Calculated properties

At the r²SCAN + T-matrix and Boltzmann transport level, Al-site Au (Au$_\text{Al}$) in 2H-aluminum nitride (neutral defect with 2 unpaired electrons, concentration 1 × 10²⁰ cm⁻³) (remark: this method missed its lab check; leaves out scattering by the defect's spin or reorientation; rough, as its electronic state depends on the k-points) shows a mean defect scattering rate of 2 THz phonons of 340 ns⁻¹, a mean defect scattering rate of 3 THz phonons of 150 ns⁻¹, a mean defect scattering rate of 4 THz phonons of 51 ns⁻¹, a mean defect scattering rate of 6 THz phonons of 110 ns⁻¹, a mean defect scattering rate of 8 THz phonons of 110 ns⁻¹ and a mean defect scattering rate of 12 THz phonons of 140 ns⁻¹.
At the r²SCAN on HSE06 geometries level, Al-site Pt (Pt$_\text{Al}$) in α-alumina (R$\bar{3}$c) (charge -2, spin 1/2, about C1 symmetry, nucleus: Pt with 3 O at 2.01 to 2.12 Å, part of the defect and with the most spin) (remark: transition-metal guests' couplings missed their lab check; this charge is never the stable one; much of the isotropic part may be the PAW potential's error; the orbital term is left out, and may be large; in a test radical the isotropic part was over 25% off the all-electron value) shows a ¹⁹⁵Pt isotropic hyperfine constant of 298 MHz.
According to PBEsol on rescaled r²SCAN geometries, mode I cleavage on (100) in tantalum phosphide (I4$_1$md) (NbAs-type structure, a cut that shares one atomic plane's atoms between the two sides, with Ta and P outermost on both sides) (remark: not checked against measurements; may be of another magnetic state; the clean faces are a reconstruction, which may need heat to form) has a work of cleavage into two relaxed (1×1) surfaces of 5.43 J/m2.
At the RPBE//rev-vdW-DF2 level, the reaction Si3H8* → SiH3SiHSiH3* + H* on Si-terminated CoSi2(111) precovered with 2.7 Me-amd per nm² (1.49 nm² cell, Me-amd: N,N'-dimethylacetamidinate) (remark: not checked against measurements; the layer rearranges into a lower form than its reference; the layer has a lower arrangement that the search missed) shows an energy of reaction with all species adsorbed separately of 0.89 eV.
At the r²SCAN+rVV10 level, the reaction Cl* + H* → HCl (ligand's removal by adsorbed hydrogen; following HCl → Cl* + H*) on clean (111) surface of Pt (1.07 nm² simulation cell) (remark: its electronic state is in doubt) shows a net Bader charge of the reacting Cl atom at the saddle point of -0.28 e and a net Bader charge of the reacting H atom at the saddle point of 0.32 e.
At the r²SCAN level, a Zn atom (bonded to 3 O; to 4 O without the defect; 2.29 Å from the defect) at an O vacancy holding one H (charge -1; as H on metal; the missing O was bonded to 2 In and 2 Zn; nearest metals Zn at 1.9 Å, In at 2.2 Å, In at 2.3 Å, Zn at 2.3 Å and Zn at 3.0 Å) in In-Ga-Zn oxide (amorphous, 3:1:1 metal atomic ratio) (remark: such values missed their lab check; a learned potential made the glass; it may ionize in a larger cell; metals trap two of the electrons, and in HSE06 such forms are almost never as stable as charge +1) shows a C_Q(⁶⁷Zn) of 44.8 MHz and an asymmetry parameter η of the electric field gradient tensor of 0.29.
According to rev-vdW-DF2, an adlayer of atomic F on Al/Ru-terminated RuAl(110) (1.01 nm² cell) (remark: at best metastable in rev-vdW-DF2) has a work function of the adsorbate-covered surface at 11.8 per nm² of 6.05 eV and an average net Bader charge on each adsorbate at 11.8 nm^-2 of -0.82 e.
At the r²SCAN ΔSCF on r²SCAN+rVV10 geometries level, an O atom (bonded to O and 2 Zn of the surface) of adsorbed atomic O on hydroxylated wurtzite ZnO(0001), with 5.6 bridging OH per nm² (coverage 0.92 per nm²) (remark: the slab has an unscreened polarization field; a bond of the surface opens; less sure, as electrons probably drifted into a level that the hole pulls down) shows a ΔBE_final(O 1s) vs. substrate peak of 0.61 eV.
According to RPBE on r²SCAN+rVV10 geometries, a shorted capacitor of polar (Pca21) Hf0.5Zr0.5O2 (001) between Ta-ended TaN(111) electrodes (8 cation planes thick, ordered alloy, rock-salt TaN strained to fit the film, abrupt single-domain model, polarization counted from cubic fluorite, with 1/2 H added for each outermost cation at its top interface, at the bottom electrode) (remark: the same calculation in r2SCAN+rVV10 missed its lab check; an electrode reconstructed; includes any change in the interface's bonding) has a Φ$_n$(P away from electrode) − Φ$_n$(P toward electrode) of -0.76 eV.
According to RPBE//rev-vdW-DF2, the reaction Si3H8* → SiH3SiH2SiH2* + H* on Si-terminated IrSi(011) (axes b < a < c) precovered with 2.5 CH2CHCH2 per nm² (periodic surface cell of 1.57 square nanometres) (remark: not checked against measurements; it may split as it lands; the layer rearranges into a higher form than its reference, and a lower one may exist; an adsorbate has partly split; an adsorbed state may be short-lived) has an energy of reaction with all species adsorbed separately of -0.51 eV.
According to HSE06 on r²SCAN geometries, an O atom (bonded to 3 Ga; to 2 Ga without the defect; 3.46 Å from the defect) at an O vacancy holding two H (charge 0; as two H on metals; the missing O was bonded to 3 Ga; nearest metals Ga at 1.9 Å, Ga at 2.1 Å, Ga at 2.6 Å, Ga at 3.0 Å and Ga at 3.4 Å) in a-Ga-Zn-O (cation ratio Ga:Zn = 5:1) (remark: such values missed their lab check; a learned potential made the glass) has a NQCC C_Q for ¹⁷O of 5.25 MHz.
At the r²SCAN ΔSCF on r²SCAN+rVV10 geometries level, a Cl atom (bonded to Si) of intact adsorbed SiCl2 on clean NiSi(010) (Pnma setting, b the shortest axis) (coverage 0.89 × 10¹⁴ cm⁻²) (remark: not checked against measurements; the thin slab distorts; the surface is metastable, as it has a lower form; at best metastable, as a reacted form is lower) shows a ΔBE(Cl 2p3/2) vs. Cl bonded to Si in SiCl$_2$(g) (adsorbate-free surface work function Φ added) of -2.25 eV, a Cl 2p3/2 BE shift, initial-state part (adsorbate-free surface WF added, reference: Cl bonded to Si in gas-phase SiCl$_2$) of -0.10 eV and a Cl 2p3/2 BE shift due to final-state effects, referenced to Cl bound to Si in SiCl$_2$ vapor (WF of the adsorbate-free surface added to the BE) of -2.15 eV.
At the RPBE on r²SCAN geometries level, vacancy-assisted Bi migration in zirconium diboride (P6/mmm) (at a Zr lattice site with a paired Zr vacancy, rich limits bounded by the pure elements or by spontaneously forming vacancies, no competing compounds included) (remark: the same calculation in r2SCAN missed its lab check; may not be converged with the cell's size; an upper bound; diffusion in real samples may be far faster) shows an activation energy of diffusion with equilibrium vacancies, Zr-rich of 9.77 eV and an activation energy of diffusion with equilibrium vacancies, B-rich of 6.78 eV.
At the r²SCAN+rVV10//rev-vdW-DF2 level, CH$_3$CHCH$_2$* → CH$_2$CHCH$_2$* + H* on Al/Rh-terminated RhAl(110) with 5.9 preadsorbed Al(CH$_3$) per nm² (periodic surface cell of 1.01 square nanometres) (remark: not checked against measurements; the surface itself rearranges; an adsorbed state may be short-lived) shows an energy of reaction with all species adsorbed separately of 1.22 eV.
At the G0W0@ωB97X-D3(BJ)//ωB97X-D3(BJ) level, gaseous CoF(iPr-amd) (name: (N,N'-diisopropylacetamidinato)fluorocobalt) (remark: not checked against measurements) shows an E$_B$ of occupied level 1 (numbered from the HOMO, degenerate levels grouped) of 8.1 eV, an E$_B$ of occupied level 2 (numbered from the HOMO, degenerate levels grouped) of 9.1 eV, an E$_B$ of occupied level 3 (numbered from the HOMO, degenerate levels grouped) of 9.4 eV, an E$_B$ of occupied level 4 (numbered from the HOMO, degenerate levels grouped) of 9.8 eV, an E$_B$ of occupied level 5 (numbered from the HOMO, degenerate levels grouped) of 10.6 eV and an E$_B$ of occupied level 6 (numbered from the HOMO, degenerate levels grouped) of 10.9 eV.
At the HSE06 level, HfOsGe (P$\bar{6}$2m) (remark: not checked against measurements; the lattice has imaginary phonons at 295 K in one or more functionals) shows an areal ballistic conductance for transport normal to the (0001) plane of 0.746 ×10¹⁵ S/m², an areal ballistic conductance for transport normal to the (10$\bar{1}$0) plane of 0.211 ×10¹⁵ S/m², an areal ballistic conductance for transport normal to the (11$\bar{2}$0) plane of 0.211 ×10¹⁵ S/m², an areal ballistic conductance for transport normal to the (10$\bar{1}$1) plane of 0.647 ×10¹⁵ S/m² and a mean ballistic G/A, averaged over all planes of 0.453 ×10¹⁵ S/m².
According to HSE06, Ba on Hf's site next to S on O's site in monoclinic HfO2 (P21/c) (charge -1, spin 1/2, on the O site with 3 Hf at a mean 2.08 Å, about C1 symmetry, nucleus: Hf with 6 O at 2.00 to 2.22 Å and 1 S at 2.51 Å, 2.51 Å from the atom with the most spin) (remark: this charge is never the stable one; the isotropic part lacks core polarization) has a ¹⁷⁷Hf principal hyperfine coupling constant (smallest in magnitude) of -7.45 MHz, a ¹⁷⁷Hf principal hyperfine coupling constant (middle by magnitude) of -9.32 MHz and a largest-magnitude principal value of the ¹⁷⁷Hf hyperfine tensor of -10.4 MHz.
According to r²SCAN, an O atom (bonded to 3 In; 3.38 Å from the defect) at an O vacancy (charge +2; the missing O was bonded to 3 In; nearest metals In at 2.4 Å, In at 2.6 Å, In at 2.8 Å, In at 2.8 Å and Ga at 2.9 Å) in a-In-Ga-O (cation ratio In:Ga = 3:1) (remark: not checked against measurements; a learned potential made the glass; without the cell's charged background, about 0.2 eV higher per unit of positive charge; with the core hole its sign may differ) has an initial-state O 1s core-level shift (CLS) from the mean O binding energy in the defect-free film of -0.20 eV and a ΔE$_B$(O 1s, initial state) with respect to the same site in the defect-free cell of 0.13 eV.
At the r²SCAN level, the •Ga≡N3 defect near the interface of SiO$_2$ on polar-face GaN (0.7 Å into the GaN from interface 1, the Ga face, (0001), of GaN against SiO2, total charge 0, reaction: Ga-H + HF → Ga-F + H2) (remark: one path at one site in one model; an end point may not be fully relaxed; not checked against measurements) shows a ΔE(∞), reactants and products each at infinite separation of -0.80 eV.
According to r²SCAN, an ordered alloy with Mo on 1 of 8 Ti sites in TiN (Fm-3m) (neutral Ti7MoN8 cell of symmetry Fm-3m, in tension along [100], other stresses relaxed) has an elastic strain energy per atom under a tensile strain of 15% of 213.5 meV atom⁻¹ and an elastic strain energy per atom under a tensile strain of 17.5% of 261.5 meV atom⁻¹.
At the r²SCAN level, an O atom (bonded to 2 In and 2 Zn; 2.75 Å from the defect) at an O vacancy holding one H (charge -1; as H on metal; the missing O was bonded to 2 In and 2 Zn; nearest metals Zn at 2.1 Å, Zn at 2.2 Å, In at 2.5 Å, In at 2.5 Å and In at 3.2 Å) in a-In-Zn-O (cation ratio In:Zn = 2:1) (remark: such values missed their lab check; a learned potential made the glass; the structure isn't a minimum in HSE06; it may ionize in a larger cell; metals trap two of the electrons, and in HSE06 such forms are almost never as stable as charge +1; includes a lasting rearrangement of the glass) shows a NQCC C_Q for ¹⁷O of 2.31 MHz and an asymmetry parameter η of the electric field gradient tensor of 0.62.
At the r²SCAN level, O_i in a-In-Ga-O (In:Ga = 2:1) (site hosting a peroxide anion at net defect charge 0, cation–O distances 1.92 Å (Ga) and 2.18 Å (In) for one atom, 2.15 and 2.26 Å (both In) for the other) (remark: a learned potential made the glass; not checked against measurements, and a related check on crystals missed; a single hole may be bound too weakly; one site in one model) shows a correlation energy U of -0.56 eV.
At the HSE06 level, Mg-site Cd (Cd$_\text{Mg}$) in MgZn$_3$Se$_4$ (P$\bar{4}$3m) (ordered compound, μ$_i$ set to the pure elements) (remark: not checked against measurements) shows a midgap formation energy of 1.34 eV, a favoured charge state with the Fermi energy at the middle of the band gap of 0.00 e and a formation energy (charge 0, Fermi level at VBM) of 1.34 eV.
According to r²SCAN+rVV10 on r²SCAN geometries, one excess Pt atom in hydrogenated a-SiCN at 39 at.% H (net charge 0, mean of per-cell minimum-energy sites) (remark: not checked against measurements; the glass is a bond-switching model) has an E$_{sol}$ (ref. bulk Pt) of 0.68 eV and an insertion energy relative to an isolated Pt atom of -5.43 eV.